DFT results

bare (0001) surface of α-Al2O3, surface Al atom (bonded to 3 O, and to F of the adsorbate; 0.3 Å above the adsorbate-free surface's top heavy atom; one of 3 alike) beside intact adsorbed TaF5, coverage 0.73 per nm² by PBEsol ΔSCF on r2SCAN+rVV10 geometries (remark: its lab check passed, but had no case like this) => E_B(Al 2p3/2) − E_B(substrate Al 2p3/2) 0.66 eV